With r2SCAN+D3(BJ), we obtain for VTaCTe2 in P3m1 a heat of formation of -0.5 eV atom⁻¹.

Calculations on K2PdF3Br in Amm2 with SevenNet-l3i5 (machine-learned potential) yield a heat of formation of -2.0 eV atom⁻¹.

Calculations on orthorhombic Ba4YAsO8 in Cmmm with PBEsol yield a heat of formation of -2.7 eV atom⁻¹.

With PBEsol, we obtain for orthorhombic CuNiSnSe4 in Imma a heat of formation of -0.3 eV atom⁻¹.